First-principles data

r2SCAN meta-GGA run on YHfPt4Ga2 [P-6m2] finished: electrical resistivity at 300 K = 22.4 micro-ohm cm